DFT results

We ran r²SCAN+rVV10 on ZrC₂N₄ [Aea2] and found that its total magnetic moment per atom is 0.00 Bohr magnetons per atom.
When Li12Zn7CrSi4O24 [Pm] is calculated with r2SCAN, the total magnetic moment per atom is 0.00 Bohr magnetons per atom.
When Ca₂CuIn [P2₁/m] is calculated with r2SCAN, the total magnetic moment per atom is 0.00 Bohr magnetons per atom.
We ran r2SCAN on Li5NbO4 [P-1] and found that its total magnetic moment per atom is 0.00 Bohr magnetons per atom.
We ran r2SCAN on Ca₂Cu₅N₃ [Pmmm] and found that its total magnetic moment per atom is 0.00 Bohr magnetons per atom.
When Hg2CdO2 [C2/m] is calculated with r2SCAN, the total magnetic moment per atom is 0.00 Bohr magnetons per atom.
We ran r2SCAN on Ni₄AlAs₃ [P6̄m2] and found that its total magnetic moment per atom is 0.00 Bohr magnetons per atom.
We ran HSE06 on Pb2MgIrO6 [C2/m] (remark: the magnetic order is undecided) and found that its total magnetic moment per atom is 0.00 Bohr magnetons per atom.